{"compound": "WCrFeAl", "space_group": "F-43m", "system": "neutral Fe-on-Cr antisite, 32 atoms per supercell", "method": "DFT-PBEsol", "average outward displacement of the defect's nearest neighbors [Å]": -0.009, "largest displacement magnitude among host-lattice atoms [Å]": 0.018}
{"compound": "Ga5AlP2Sb4", "space_group": "P1", "system": "neutral Ga monovacancy (site 1 of 3), 24 atoms per supercell", "method": "DFT (r2SCAN)", "average outward displacement of the defect's nearest neighbors [Å]": -0.223, "largest displacement magnitude among host-lattice atoms [Å]": 0.357}
{"compound": "CaScCuS2Te", "space_group": "Cmcm", "system": "neutral Ca monovacancy, 36 atoms per supercell", "method": "DFT (r2SCAN)", "average outward displacement of the defect's nearest neighbors [Å]": 0.032, "largest displacement magnitude among host-lattice atoms [Å]": 0.117}
{"compound": "Sc6Ge2PS3", "space_group": "C2/m", "system": "neutral Ge monovacancy, 36 atoms per supercell", "method": "DFT (r2SCAN)", "average outward displacement of the defect's nearest neighbors [Å]": 0.057, "largest displacement magnitude among host-lattice atoms [Å]": 0.062}